## Ga12AgY3 (P4/mmm), V_Y⁰ defect (site 1 of 2), calculated in a cell of 32 atoms
r2SCAN results
mean radial shift ⟨Δr⟩ of the defect's first neighbours (negative if inward): -0.118 Å
largest host-atom relaxation distance: 0.497 Å

## Ta2Se (P4/nmm)
rVV10 results
density of electronic states g(E) within roughly 0.2 eV on either side of the Fermi level: 0.706 states/eV per atom

## Al2NiO4 (I41/amd), P_O defect, 1 in every 16 substituted
PBEsol results
density of electronic states g(E) within roughly 0.4 eV on either side of the Fermi level: 0.313 states/eV per atom
degree of spin polarisation around EF: -86.44 %
total spin magnetic moment of the cell: 5 μ_B
maximum local spin moment: 1.456 μ_B

## YScFe2CGe2 (Cm), neutral Y interstitial, 28-atom cell
PBEsol results
density of electronic states g(E) within roughly 0.4 eV on either side of the Fermi level: 0.581 states/eV per atom

## Al2Ga2Co3 (R-3m), (0001) facet, 19.2 Å thick film
LDA results
workfunction: 5.06 eV

## Pb2Ru (I4/mcm)
PBEsol+DMFT results
calculated band-gap energy: 0.00 eV

## ZrGa2-type Al2Ti
vdW-DF3-opt1 results
density of electronic states g(E) within roughly 0.4 eV on either side of the Fermi level: 0.490 states/eV per atom

## Sn3S4Se2, S_Se⁰ defect in a sheet, calculated in a cell of 36 atoms
HSE06 results
remark: doubtful
ionisation energy: 6.95 eV

## Al3Hf2Sc (Imma)
PET-OMAD-S (machine-learned potential) results
elastic Debye temperature θD: 347.0 K

## BiRuSc2 (P4/mmm), Zr_Sc defect, 1 in every 16 substituted
MACE-MPA-0 (machine-learned potential) results
substitution energy E_sub: 0.27 eV

## In2AgNaTe4 (I-42m), Hg_In defect, 1 in every 8 substituted
PBEsol results
substitution energy E_sub: 0.92 eV

## ordered Tl2CSe2.5S0.5 (P1)
mBEEF results
remark: doubtful
conduction-band effective mass: 1.72 m_e